- Cu1 In3 Pd2 (space group P4/mmm): r²SCAN+SOC near-Fermi-level density of states (DOS, window half-width ≈ 0.2 eV) 0.311 states/eV per atom
- La2AsTe (space group R-3m), +0.5% biaxial strain in the (11-20) plane: r²SCAN+SOC near-Fermi-level density of states (DOS, window half-width ≈ 0.2 eV) 0.443 states/eV per atom, mean Fermi speed 5.352 10⁵ m/s, energy difference ΔE with respect to the unstrained lattice 0.572 meV/atom, direction-averaged in-plane stress σ_ip (positive for tension) 0.576 GPa
- Al1 C1 Nb2 (space group R3m): r2SCAN meta-GGA near-Fermi-level density of states (DOS, window half-width ≈ 0.2 eV) 0.364 states/eV per atom, mean Fermi speed 5.241 10⁵ m/s
- C3 Ge1 Si4 (space group P-43m), +1.5% equibiaxial strain in (001): r²SCAN+D3(BJ) (remark: doubtful: the k-mesh, or the interpolation on it, may be too coarse) near-Fermi-level density of states (DOS, window half-width ≈ 0.2 eV) 0.106 states/eV per atom
- Sc3PtO (space group Pm-3m): r2SCAN meta-GGA near-Fermi-level density of states (DOS, window half-width ≈ 0.2 eV) 1.099 states/eV per atom, intraband plasma frequency ω_p (isotropic average) 3.844 eV, ρ_0λ averaged over transport directions 9.957 10⁻¹⁶ Ω m²
- Ir1 Sr2 (space group Fm-3m): HSE06 hybrid DFT (remark: doubtful: the average over energy may be far from the value at the Fermi level itself, and can even change the other way) near-Fermi-level density of states (DOS, window half-width ≈ 0.2 eV) 0.767 states/eV per atom
- In1 Nb1 Ru2 (space group Fm-3m): rSCAN near-Fermi-level density of states (DOS, window half-width ≈ 0.2 eV) 0.100 states/eV per atom
- Ge2 Pd3 Pt1 Si2 (space group Amm2), cell parameters taken from PtNi3Ge2Si2: HSE06 hybrid DFT near-Fermi-level density of states (DOS, window half-width ≈ 0.2 eV) 0.154 states/eV per atom